Calculated properties

* an O vacancy with added H near the interface of amorphous HfO2 on amorphous InGaZnO4, 6.3 Å into the amorphous InGaZnO4 from interface 1: r2SCAN (remark: one site in one model; the passivant doesn't stay bonded at the defect; its depth differs with its charge; this method missed its lab check) O-H bond length, charge state +3 0.969 angstrom, harmonic O-H stretch wavenumber, charge state +3 3647 cm⁻¹, O-H stretching-mode wavenumber including anharmonicity, charge state +3 3433 cm⁻¹, harmonic vibrational frequency of the O-D stretch, charge +3 2655 cm⁻¹, anharmonic O-D stretch wavenumber at charge state +3 2542 cm⁻¹
* H-decorated V_O near the interface between Al2O3 and cation-terminated In0.5Ga0.5As(001), 0.1 Å beneath interface 1 in In0.5Ga0.5As, upper cation-terminated (001) In0.5Ga0.5As–Al2O3 interface: r2SCAN (remark: one site in one model; the passivant doesn't stay bonded at the defect; this method missed its lab check) O-H bond length, charge state +1 0.971 angstrom, harmonic O-H stretch wavenumber, charge state +1 3645 cm⁻¹, O-H stretching-mode wavenumber including anharmonicity, charge state +1 3441 cm⁻¹, harmonic vibrational frequency of the O-D stretch, charge +1 2654 cm⁻¹, anharmonic O-D stretch wavenumber at charge state +1 2546 cm⁻¹
* O vacancy with added H near the interface of monoclinic HfO2(001) on amorphous SiO2, 0.7 Å from interface 1 in m-HfO2: r2SCAN (remark: one site in one model; the passivant doesn't stay bonded at the defect; its depth differs with its charge; this method missed its lab check) O-H bond length, charge state +3 0.969 angstrom, harmonic O-H stretch wavenumber, charge state +3 3667 cm⁻¹, O-H stretching-mode wavenumber including anharmonicity, charge state +3 3458 cm⁻¹, harmonic vibrational frequency of the O-D stretch, charge +3 2669 cm⁻¹, anharmonic O-D stretch wavenumber at charge state +3 2559 cm⁻¹